Simulation summary

crystal, case, theory, remark, result
gas-phase reaction Ru(cyclo[CHCHCHCHN])(EtCp) + Si(NH2)4 → Ru(cyclo[CHCHCHCHN])(NH2) + Si(NH2)3(cyclo[C(CH2CH3)CHCHCHCH]), second reactant: a molecular model of an amino group; surface modeled: silicon nitride, r²SCAN-D4//ωB97X-D3(BJ), not checked against measurements, enthalpy of the singlet transition state for step 2 of 2 relative to the separated reactants at 298 K 214.1 kJ/mol
BBr₃ + TiCl₄ → BBr₂Cl + TiBrCl₃ (gas-phase ligand exchange), -, r²SCAN-D4//ωB97X-D3(BJ), not checked against measurements, enthalpy of the singlet transition state for step 2 of 2 relative to the separated reactants at 298 K 26.5 kJ/mol
the gas-phase reaction Si(OCH3)3(CH2CH2CH3) + cyclo[NHSiH2NHSiH2] → Si(OCH3)2(CH2CH2CH3)(NHSiH2NHSiH2OCH3), second reactant: a molecular model of a silazane ring of two Si; surface modeled: silicon nitride, r²SCAN-D4//ωB97X-D3(BJ), not checked against measurements; a structure keeps a stray imaginary mode; a lower saddle may exist, enthalpy of the singlet transition state for step 2 of 2 relative to the separated reactants at 298 K 11.5 kJ/mol
RuHCl₃ + BH₃ → RuH₂Cl₂ + BH₂Cl (gas-phase ligand exchange), -, PBE0-D3(BJ)//ωB97X-D3(BJ), not checked against measurements; a ground state's spin is unsure; one step's saddle wasn't found in DFT, relative enthalpy of the triplet transition state for step 2 of 2 at 298 K (separated reactants = 0) -112.0 kJ/mol
gas-phase ligand exchange Ru(Me-amd)2(CO)2 + AlCl3 → Ru(Me-amd)Cl(CO)2 + Al(Me-amd)Cl2, "Me-amd: N,N'-dimethylacetamidinate", PW6B95-D3(BJ)//ωB97X-D3(BJ), not checked against measurements, enthalpy of the singlet transition state for step 1 of 2 relative to the separated reactants at 298 K -144.3 kJ/mol
gas-phase conversion of IrF₆ to Ir(CH₃S)F₅ via protonolysis by CH₃SH with release of HF, -, r²SCAN-D4//ωB97X-D3(BJ), the same calculation in ωB97M-V missed its lab check on activation energies; one step's saddle wasn't found in DFT; strong spin-orbit coupling is left out, "H(TS) − H(separated reactants) at 298 K, quartet path, step 2 of 2 54.3 kJ/mol"
the gas-phase protolysis PtCl2(CO)2 + CH3C(O)OH → Pt(CH3C(O)O)Cl(CO)2 + HCl, -, PBE0-D3(BJ)//ωB97X-D3(BJ), the same calculation in ωB97M-V missed its lab check on activation energies, enthalpy of the singlet transition state for step 1 of 2 relative to the separated reactants at 298 K 27.4 kJ/mol
formation of RhH(SH)Cl(PF₃) from RhCl(PF₃) and H₂S by gas-phase oxidative addition, -, PBE0-D3(BJ)//ωB97X-D3(BJ), "the same calculation in ωB97M-V missed its lab check on activation energies; part of the path wasn't followed, so the barrier may be higher", ΔH‡(298 K) from separated reactants on the singlet surface -99.6 kJ/mol
the gas-phase protolysis SiH2INH2 + NH3 → SiH2(NH2)2 + HI, -, PW6B95-D3(BJ)//ωB97X-D3(BJ), the same calculation in ωB97M-V missed its lab check on activation energies; a lower saddle may exist, enthalpy of the singlet transition state for step 2 of 2 relative to the separated reactants at 298 K 8.4 kJ/mol
ReCl₅ + Al(CH₃)₃ → Re(CH₃)Cl₄ + Al(CH₃)₂Cl (gas-phase ligand exchange), -, ωB97M-V//ωB97X-D3(BJ), not checked against measurements; a far lower saddle may exist; strong spin-orbit coupling is left out, relative enthalpy of the triplet transition state for step 2 of 2 at 298 K (separated reactants = 0) -71.3 kJ/mol
ReF₆ + BH₃ → ReHF₅ + BH₂F (gas-phase ligand exchange), -, ωB97M-V//ωB97X-D3(BJ), not checked against measurements; strong spin-orbit coupling is left out, "transition-state enthalpy at 298 K relative to the separated reactants, doublet path, step 2 of 2 -39.1 kJ/mol"
gas-phase ligand exchange Ni(CH2CHCH2)Cp + Al(C2H5)3 → Ni(C2H5)Cp + Al(CH2CHCH2)(C2H5)2, -, PW6B95-D3(BJ)//ωB97X-D3(BJ), not checked against measurements; spin-contaminated, enthalpy of the singlet transition state for step 1 of 2 relative to the separated reactants at 298 K 17.5 kJ/mol
RhCl₃ + BBr₃ → RhBrCl₂ + BBr₂Cl (gas-phase ligand exchange), -, ωB97M-V//ωB97X-D3(BJ), not checked against measurements; a ground state's spin is unsure; a lower saddle may exist, enthalpy of the singlet transition state for step 2 of 2 relative to the separated reactants at 298 K -90.2 kJ/mol
ReCl₅ + BH₃ → ReHCl₄ + BH₂Cl (gas-phase ligand exchange), -, PBE0-D3(BJ)//ωB97X-D3(BJ) (ωB97X-V for some structures), not checked against measurements; strong spin-orbit coupling is left out, relative enthalpy of the triplet transition state for step 2 of 2 at 298 K (separated reactants = 0) -42.5 kJ/mol
the gas-phase ligand exchange WOCl4 + In(CH3)3 → WO(CH3)Cl3 + In(CH3)2Cl, -, PW6B95-D3(BJ)//ωB97X-D3(BJ), not checked against measurements, enthalpy of the singlet transition state for step 2 of 2 relative to the separated reactants at 298 K -32.0 kJ/mol
Rh(CH₂CHCH₂)₃ + TiCl₄ → Rh(CH₂CHCH₂)₂Cl + Ti(CH₂CHCH₂)Cl₃ (gas-phase ligand exchange), -, ωB97M-V//ωB97X-D3(BJ), "not checked against measurements; part of the path wasn't followed, so the barrier may be higher; a lower saddle may exist", enthalpy of the singlet transition state for step 2 of 2 relative to the separated reactants at 298 K 43.0 kJ/mol